First-principles data

HSEsol predicts that WO3 (P21/c) has a formation energy of -2.17 eV/atom. Experiment gives WO3 (monoclinic, P21/c) a formation enthalpy of -842.7 kJ/mol, or -2.184 eV/atom (298 K).
r²SCAN predicts that hexagonal Sc$_{2}$Si$_{2}$Se (P$\bar{6}$m2) (spin-orbit: if heavy) has a resistivity at 300 K of a square wire 8 nm wide in r2SCAN, with any correction for spin-orbit coupling of 24.3 μΩ cm.
r²SCAN gives the (21-31) surface of ZrCoIn (P-62m) a surface energy of 1.66 J/m2.
TASK predicts that CuZn3InS5 (P1) has a calculated excess of the least direct gap over the band gap in TASK of 0.00 eV.
r²SCAN gives orthorhombic TiCo$_{6}$Be$_{2}$Ga$_{3}$ (Immm) a bulk modulus of 174 GPa.
Boltzmann equation in r2SCAN+U gives BaCuO2(O2) (P-1) a share of the lattice thermal conductivity that is tunnelling between modes in r2SCAN+U at 300 K of 8 % and a mean width of the phonons, as a share of their frequency, in r2SCAN+U at 300 K of 3.9 %.
r²SCAN predicts that the (2 1 0) surface of monoclinic NiPt$_{3}$Si$_{4}$ (P2$_{1}$/m) (non-spin-polarized) has a work function of 5.21 eV.
a learned potential gives tetragonal Hg$_{2}$SeS (I$\bar{4}$2d) a height above the crystal of the lowest other structure that a search finds, as a learned potential, and not DFT, relaxes both of 0.0 meV per atom.
r2SCAN+rVV10 gives rhombohedral TlTbSe$_{2}$ (R$\bar{3}$m) (remark: 4f moments left out) a net magnetic moment of 0.00 μB/atom.
r²SCAN predicts that Cu4MgNb2Te8 (I-4m2) has a formation energy of -0.41 eV/atom.
r2SCAN+U gives MgNiO2 (I41/amd) a free path beyond which half of the heat is carried at 300 K by the Boltzmann equation in r2SCAN+U of 405.3 nm and a share of the heat-carrying phonons' scattering that is by four-phonon collisions at 300 K by the Boltzmann equation in r2SCAN+U of 6.3 %.
r²SCAN gives rhombohedral Ca$_{2}$P (R$\bar{3}$m) (remark: the magnetic order is undecided) a net magnetic moment of 0.24 μB/atom.
r²SCAN predicts that Cu32OTe24 (Cm) has a formation energy of -0.06 eV/atom.
r2SCAN+rVV10 gives rhombohedral Li$_{3}$Ti$_{8}$Co$_{8}$NiSn$_{3}$Sb$_{5}$ (R3m) a density of 7.52 g/cm³ and a cohesive energy of 4.53 eV/atom.
r2SCAN+rVV10 predicts that cubic TaIrSn (F$\bar{4}$3m) has a volume of 19.6 Å³/atom.
r2SCAN+rVV10 predicts that the (1 0 0) surface of tetragonal LiCa$_{5}$BiS$_{2}$F$_{10}$ (I4mm) has a surface energy of 0.75 J/m2.
Boltzmann equation in r2SCAN+U gives Cu2MoO4 (R-3) (temperature: 300) a mean width of the phonons, as a share of their frequency, at 300 K by the Boltzmann equation in r2SCAN+U of 23.6 %.
r²SCAN predicts that tetragonal Zr$_{3}$SiO$_{8}$ (I$\bar{4}$2m) has a largest coupling of a shear thickness vibration of 85.5 %.
r2SCAN+rVV10 gives the (1 1 0) surface of monoclinic LaYIn$_{2}$Bi$_{4}$ (Pm) a surface energy of 0.72 J/m2.
HSE06 predicts that monoclinic Al$_{2}$Ge$_{2}$O$_{7}$ (C2/c) has a calculated band gap of 5.61 eV.
Boltzmann equation in r2SCAN gives MgCo2O4 (P4122) (remark: without scattering by spins) a ratio of the best direction's lattice thermal conductivity to the worst's at 300 K by the Boltzmann equation in r2SCAN of 1.05, a lattice thermal conductivity in its worst direction at 300 K by the Boltzmann equation in r2SCAN of 30.35 W/(m K) and a mean lattice thermal conductivity at 300 K by the Boltzmann equation in r2SCAN of 30.90 W/(m K).
HSE06 predicts that cubic Ga$_{3}$AlN$_{4}$ (P$\bar{4}$3m) has a net magnetic moment of 0.00 μB/atom.
r²SCAN gives cubic Nb$_{6}$GaGe (Pm$\bar{3}$) a logarithmic mean energy of the phonons that couple in r2SCAN of 12.7 meV, a London penetration depth without defects in r2SCAN of 93 nm, a coherence length without defects in r2SCAN of 3 nm, a spread of the superconducting gap over the Fermi surface in r2SCAN of 34 % and a product of λ and the phonons' mean square energy in r2SCAN of 591 meV².
r²SCAN predicts that rhombohedral BiSnSiPS$_{6}$ (R3) has a density of 3.65 g/cm³ and a cohesive energy of 3.60 eV/atom.